initially bare 4H-SiC(11-20), after adsorbing 29.8 O per nm², 1.07 nm² cell; r2SCAN+rVV10 (remark: a rebuilt layer, which a real surface needn't reach; this method missed its lab check on level shifts); ΔV_vac relative to the unmodified surface, referenced to the bulk-like potential in the slab interior: 1.44 eV